{"compound": "PtSiBi", "space_group": "C2/m, no. 12", "method": "r2SCAN", "N(EF) [per eV per atom]": 0.30}
{"compound": "K3Pm2AcSe6", "space_group": "C2/m, no. 12", "method": "r2SCAN+rVV10", "remark": "4f levels left out", "distance to the convex hull [meV atom⁻¹]": 7, "theoretical density [g/cm^3]": 4.89, "heat of formation with spin-orbit effects included [eV per atom]": -2.045}
{"compound": "C8H12CdN10O2", "space_group": "Cc, no. 9", "method": "HSE06", "calculated direct band gap [eV]": 5.76, "calculated band gap including spin-orbit coupling [eV]": 5.70}
{"compound": "Ca12Bi4N3Se", "space_group": "Im-3m, no. 229", "method": "r2SCAN+rVV10", "remark": "metallic, and in good metals electrons carry most of the heat", "ratio of bulk modulus to shear modulus": 1.33, "longitudinal acoustic velocity [km/s]": 4.68, "transverse speed of sound [km/s]": 2.87, "average sound velocity [km/s]": 3.17, "ΘD [K]": 322, "minimum lattice thermal conductivity [W/mK]": 0.68}
{"compound": "MoAlB4", "space_group": "Immm, no. 71", "method": "r2SCAN", "C44 [GPa]": 145, "C55 [GPa]": 120, "C66 [GPa]": 185}
{"compound": "Pb2PtNpO6", "space_group": "C2/m, no. 12", "method": "r2SCAN shifted to the HSE06 gap", "calculated blueshift of the absorption onset from the bandgap [eV]": 0.42, "photon energy hν at the 10 per micron onset of direct absorption [eV]": 2.93, "α at 589 nm (direct transitions only) [per μm]": 0.00, "theoretical maximum power conversion efficiency of a 0.5 μm thick solar cell from direct absorption [%]": 11.3}
{"compound": "LaMgMnSi2", "space_group": "I-4m2, no. 119", "method": "r2SCAN", "distance between nearest silicon atoms [Å]": 2.44, "dNN(Mg–Si) [Å]": 2.62, "dNN(Mn–Si) [Å]": 2.62, "dNN(La–Si) [Å]": 3.25}
{"compound": "La3Ni3Bi", "space_group": "P63/m", "method": "r2SCAN", "interband contribution to ε2 at 3 eV": 14, "interband contribution to ε2 at 5 eV": 8.4}
{"compound": "CaZn3Si2", "space_group": "C2/m, no. 12", "method": "r2SCAN", "average Ca Bader charge [e]": 1.39, "average Zn Bader charge [e]": 0.05, "average Si Bader charge [e]": -0.78}
{"compound": "CsNi(SeO4)2", "space_group": "R-3", "method": "r2SCAN+U", "modulus of the nickel nuclear quadrupole coupling e²Qq/h [MHz]": 23.1, "highest Ni NQR frequency [MHz]": 11.6, "principal EFG component Vzz at the Se site [×10²¹ V/m²]": -6.03, "quadrupole asymmetry parameter for selenium": 0.70}
{"compound": "Cs2NaC6N9", "space_group": "P6_3/m, no. 176", "method": "r2SCAN", "electron effective mass m* [m0]": 0.82}
{"compound": "Au2Zn2Sn", "space_group": "I4/mmm", "method": "r2SCAN", "occupation n_5p per Sn atom": 2.8, "EF-referenced center of mass of the occupied Sn 5p partial DOS [eV]": -3.42}
{"compound": "RbTiTe2", "space_group": "C2/c, no. 15", "method": "r2SCAN+rVV10", "conduction-band effective mass along c [m0]": 0.55}
{"compound": "Na3HfV2Se6", "space_group": "C2/m, no. 12", "method": "r2SCAN", "me* along b [m0]": 25, "electron mass 2° off the a-axis [m0]": 37}
{"compound": "Ba3Rh2MoO9", "space_group": "P6_3/mmc, no. 194", "method": "r2SCAN", "principal EFG component Vzz at the Rh site [×10²¹ V/m²]": 1.20, "quadrupole asymmetry parameter for rhodium": 0.00, "principal EFG component Vzz at the Mo site [×10²¹ V/m²]": 1.80, "quadrupole asymmetry parameter for molybdenum": 0.00, "modulus of the molybdenum nuclear quadrupole coupling e²Qq/h [MHz]": 0.957, "highest Mo NQR frequency [MHz]": 0.287}
{"compound": "Na2PdSnF8", "space_group": "P-1, no. 2", "method": "r2SCAN", "average Na Bader charge [e]": 0.92, "average Pd Bader charge [e]": 1.16, "average Sn Bader charge [e]": 2.83, "average F Bader charge [e]": -0.73}
{"compound": "Rb3TbHo2Se6", "space_group": "C2/m", "method": "r2SCAN+rVV10 shifted to the HSE06 gap", "remark": "4f levels left out", "photon energy hν at the 1 per micron onset of direct absorption [eV]": 3.51, "calculated blueshift of the absorption onset from the bandgap [eV]": 0.81, "photon energy hν at the 10 per micron onset of direct absorption [eV]": 3.59, "α at 589 nm (direct transitions only) [per μm]": 0.00, "theoretical maximum power conversion efficiency of a 0.5 μm thick solar cell from direct absorption [%]": 0.9}
{"compound": "TlSH", "space_group": "Cmcm, no. 63", "method": "r2SCAN", "dNN(H–S) [Å]": 1.35, "dNN(Tl–S) [Å]": 3.29}
{"compound": "RaGa(BO3)F2", "space_group": "P6_3/m, no. 176", "method": "r2SCAN shifted to the HSE06 gap", "zero-frequency electronic refractive index": 1.66, "optical permittivity ε_opt": 2.75, "RI at 589 nm": 1.67, "long-wavelength birefringence": 0.045, "birefringence value (Δn) at λ = 589 nm": 0.047, "Abbe number": 78}
{"compound": "Sr6RhZn", "space_group": "Amm2, no. 38", "method": "r2SCAN", "theoretical density [g/cm^3]": 3.25}
{"compound": "ScSe3", "space_group": "Cmcm", "method": "r2SCAN+rVV10", "distance between nearest selenium atoms [Å]": 2.68, "dNN(Sc–Se) [Å]": 2.80}
{"compound": "CaNiP2O7", "space_group": "P2_1/c, no. 14", "method": "HSE06", "calculated energy band gap [eV]": 5.6}
{"compound": "MgGeF6", "space_group": "Fm-3m, no. 225", "method": "HSE06", "calculated direct band gap [eV]": 8.37, "calculated band gap including spin-orbit coupling [eV]": 8.36}
{"compound": "MgRhBi", "space_group": "F-43m, no. 216", "method": "r2SCAN", "perceptual lightness L*": 74, "CIELAB a*": -3, "CIELAB yellow-blue coordinate b*": 13, "CIELAB chroma C*": 13}